First-principles data

At the SCAN+rVV10 level, the (110) Au$_2$AgZn surface (space group P4/mmm, No. 123) (8.5 Å slab) shows a theoretical E$_g$ of 0.00 eV. At the DFT (r2SCAN) level, a $\mathrm{Vac_{Se}}^{0}$ center (site 2 of 5) in HfPt$_3$Se$_5$Te$_3$ (space group P3m1, No. 156) (supercell of 36 atoms) shows a density of states within about 0.4 eV of the Fermi energy of 0.312 states/eV per atom. According to r²SCAN+D3(BJ), a $\mathrm{Vac_{O}}^{0}$ center in Ba$_4$In$_2$O (space group P2$_1$/m, No. 11) (supercell of 28 atoms) has a density of states within about 0.4 eV of the Fermi energy of 0.793 states/eV per atom. At the DFT (LDA) level, the (100) surface of TeSe (space group P212121) (9.5 Å film) shows an E$_{vac}$ − E$_{VBM}$ of 5.06 eV. At the SOGGA11 level, a $\mathrm{As_{P}}^{0}$ center (site 2 of 3) in InGa$_6$P$_3$As$_4$ (space group R3m, No. 160) (42-atom supercell, referenced to the pure elements) (remark: doubtful: it includes the strain energy of another functional's geometry) shows an E$_f$ of 0.29 eV. According to DFT (LDA), the (10$\bar{1}$0) IrRhPd surface (space group P$\bar{3}$m1, No. 164) (9.4 Å slab) has a vacuum work function of 5.32 eV. According to hybrid DFT (HSE06), a $\mathrm{Vac_{Zr}}^{0}$ center (site 3 of 3) in Zr$_8$CO$_3$ (space group C2/m, No. 12) (36-atom supercell, referenced to the pure elements) (remark: doubtful: it includes the strain energy of another functional's geometry) has an E$_f$ of 4.00 eV. At the optB88-vdW level, the (100) surface of Nb2IrSi2 (space group P4/mbm) (12.2 Å film) (remark: doubtful: it includes the strain energy of another functional's geometry) shows an E$_{surf}$ of 2.38 J/m^2. According to r²SCAN+rVV10, the (001) surface of Fe4Pt3Pd2 (space group C2/m) (7.7 Å film) has a magnetic moment of 1.69 μB per atom. At the DFT (r2SCAN) level, VWIrRh$_5$ (space group Amm2, No. 38) shows a density of states within about 0.4 eV of the Fermi energy of 0.645 states/eV per atom, a polycrystalline shear modulus in the Voigt-Reuss-Hill approximation of 157.5 GPa, an E$_{VRH}$ of 403.5 GPa, an excess enthalpy over a mechanical mixture of Amm2 W$_2$IrRh$_5$ and Amm2 V$_2$IrRh$_5$ of -3.776 meV per atom, a Poisson's ratio (Hill) of 0.281 and a longitudinal wave velocity of the polycrystalline aggregate of 6.047 km s⁻¹. According to DFT-PBEsol, the (10$\bar{1}$0) HfZr$_2$ surface (space group P6/mmm, No. 191) (8.6 Å slab) has a density of states within about 0.2 eV of the Fermi energy of 1.338 states/eV per atom. According to hybrid DFT (HSE06), SrLaPd$_2$As$_2$ (space group P$\bar{3}$m1, No. 164) has a theoretical E$_g$ of 0.00 eV. According to MACE-MPA-0 (machine-learned potential), Pb$_6$SnS$_7$ (space group R$\bar{3}$, No. 148) has a polycrystalline shear modulus in the Voigt-Reuss-Hill approximation of 24.41 GPa, an E$_{VRH}$ of 63.03 GPa, an elastic stiffness coefficient c$_{11}$ of 81.05 GPa, an elastic stiffness coefficient c$_{12}$ of 29.36 GPa, an elastic stiffness coefficient c$_{13}$ of 40.16 GPa and an elastic stiffness coefficient c$_{33}$ of 70.60 GPa. At the hybrid DFT (HSE06) level, Ta$_7$Mo (space group Cmmm, No. 65) (remark: doubtful: it includes the strain energy of another functional's geometry) shows a formation energy from the elements of -0.06 eV/atom. According to BEEF-vdW, a $\mathrm{Vac_{Ta}}^{0}$ center (site 2 of 2) in Ta$_3$Ti$_2$C$_5$ (space group R$\bar{3}$m, No. 166) (40-atom supercell, referenced to the pure elements) (remark: doubtful: it includes the strain energy of another functional's geometry) has an E$_f$ of 3.91 eV. At the PET-OMAD-S (machine-learned potential) level, ZrRh$_5$In$_4$ (space group P4/mmm, No. 123) (remark: doubtful: the cell is unstable against strain in DFT) shows an elastic stiffness coefficient c$_{11}$ of 152.8 GPa, an elastic stiffness coefficient c$_{12}$ of 200.7 GPa, an elastic stiffness coefficient c$_{13}$ of 126.2 GPa, an elastic stiffness coefficient c$_{33}$ of 228.7 GPa and an elastic stiffness coefficient c$_{44}$ of 70.42 GPa. According to MACE-MPA-0 (machine-learned potential), MnSn$_4$TeSe$_4$ (space group I4/m, No. 87) has a bulk modulus B$_0$ of 36 GPa. According to DFT (r2SCAN), SrPdInGa$_3$ (space group Cmcm, No. 63) has a θ$_D$ from the mean sound velocity of 260.9 K. At the rVV10 level, an ultrathin sheet of Li$_2$SeI$_6$ (space group R$\bar{3}$, No. 148) (N = 2 layers) shows an electron affinity χ of 4.94 eV. According to hybrid DFT (HSE06), a sheet of NaSnBr3 (space group Cmc21) (1 layer) (remark: doubtful: it includes the strain energy of another functional's geometry) has a formation energy from the elements of -1.18 eV/atom. According to DFT (r2SCAN), Au4Ag3In2 (space group C2/m) has a density of states within about 0.2 eV of the Fermi energy of 0.283 states/eV per atom. According to r²SCAN+D3(BJ), Hf$_2$STe$_3$ (space group P$\bar{3}$m1, No. 164) has a bulk modulus B$_0$ of 27 GPa. According to DFT (r2SCAN), LaY$_3$S$_6$ (space group P2$_1$/m, No. 11) has a theoretical E$_g$ of 1.42 eV. According to MS-B86bl, NbPd$_2$Al (space group P4/mmm, No. 123) (remark: doubtful: the average over energy may be far from the value at the Fermi level itself, and can even change the other way) has a density of states within about 0.4 eV of the Fermi energy of 0.599 states/eV per atom. According to hybrid DFT (HSE06), Cu$_4$CdSn$_3$Bi$_4$ (space group P$\bar{4}$3m, No. 215) has a theoretical E$_g$ of 0.00 eV. At the PET-MAD-S 1.6 (machine-learned potential) level, Sc$_4$CSeS$_2$ (space group Cmmm, No. 65) shows an atomic volume of 17.1 Å3/atom. At the DFT (r2SCAN) level, a $\mathrm{Fe_{Ni}}$ center (next to 11 Ni and 1 Si) in Ni$_8$Si (space group I4/mmm, No. 139) (1/24 substitution) shows a density of states within about 0.4 eV of the Fermi energy of 0.922 states/eV per atom, a spin polarization ratio near the Fermi energy of -53.95 %, a total magnetization of the cell of 13.67 μ_B and a maximum site-projected spin moment of 3.074 μ_B. At the BLYP level, a $\mathrm{Ga_{Al}}$ center (site 5 of 5) in Nb$_2$MoAl$_9$ (space group C2/m, No. 12) (1/27 substitution) (remark: doubtful: the cells may differ in a second way, such as a distortion that only some of them made, so their differences needn't come from the stated change) shows a density of states within about 0.4 eV of the Fermi energy of 0.256 states/eV per atom, a total magnetization of the cell of 0.004 μ_B and a maximum site-projected spin moment of 0.000 μ_B. According to optPBE-vdW, a $\mathrm{H_{i}}^{0}$ center in AgGa$_7$ (space group Fm$\bar{3}$m, No. 225) (Ag-rich case, periodic cell with 32 atoms) (remark: doubtful: it includes the strain energy of another functional's geometry) has an E$_f$ of 0.95 eV. According to hybrid DFT (HSE06), a $\mathrm{Y_{Sc}}$ center in ScGaAlN$_3$ (space group Cmc2$_1$, No. 36) (1/4 substitution) has a theoretical largest gap near E$_F$ of 3.994 eV and a theoretical HOMO-LUMO energy gap ΔE$_{HL}$ of 3.994 eV. At the hybrid DFT (HSE06) level, the (100) surface of EuCuOSe (space group P4/nmm) (5.9 Å film) shows a theoretical E$_g$ of 0.00 eV. At the DFT (r2SCAN) level, Fe6Ga4Si5Ge3 (space group Amm2) shows an atomic volume of 12.7 Å3/atom.